DFT results

Calculations on Hf solute at the Cu(111)∥bcc-Ta(110) CSL interface (lowest-energy site, 1 solute atom per 0.78 nm², 14:10 coincidence of surface unit cells, 10.2° in-plane rotation, Ta strained by 3.1% and -2.7%) with DFT-r2SCAN (remark: an idealized interface, with no sites tried inside the Ta) yield a closest Hf-Cu separation at the solute atom of 2.59 Å, a Bader partial charge of the Hf impurity atom of 1.54 e and a Voronoi cell volume of the Hf solute of 13.2 Å^3.
With DFT-r2SCAN, we obtain for Hf at the Σ3 (111)[1-10] symmetric tilt grain boundary in fcc Cu (most stable site, one solute atom per 0.66 nm²) a closest Hf-Cu separation at the solute atom of 2.61 Å, a Bader partial charge of the Hf impurity atom of 1.55 e and a Voronoi cell volume of the Hf solute of 12.7 Å^3.